DFT results

the first transition state in the aqueous cleavage of the Ge-Si bond of GeH(SiH3)2-SiH3 (a cluster model of SiGe) by HF with H3O⁺, 3 further explicit waters, etchant at 1 mol/L, its parts already together, dissociative path; at this point: Ge-Si breaks and 2 H transfers by ωB97M-V/SMD//B3LYP-D4 => Ge-Si Wiberg bond order (bond to the leaving group) 0.47, IAO-derived charge of the germanium center 0.07 e, IAO charge on the leaving Si 0.62 e
second transition state of NH3-aided water attack on the SiGe model cluster Ge(OH)3-SiH3 in aqueous solution (Ge–Si cleavage pathway), 3 further explicit waters, etchant at 1 mol/L, associative path; at this point: Ge-Si breaks by ωB97M-V/SMD//B3LYP-D4 => Ge-Si Wiberg bond order (bond to the leaving group) 0.10, IAO-derived charge of the germanium center 1.74 e, IAO charge on the leaving Si -0.29 e
TS2 of ClO⁻-mediated oxidation of the Ge-Si bond in the GeH(SiH3)(OH)-SiH3 cluster (SiGe model) in aqueous solution, 3 further explicit waters, etchant at 1 mol/L, multistep oxidation; at this point: Ge-O forms, Ge-Si breaks and O-Cl breaks by ωB97M-V/SMD//B3LYP-D4 => Ge-Si Wiberg bond order (bond to the leaving group) 0.77, IAO-derived charge of the germanium center 0.40 e, IAO charge on the leaving Si 0.63 e, forming-bond Ge–O Wiberg index 0.10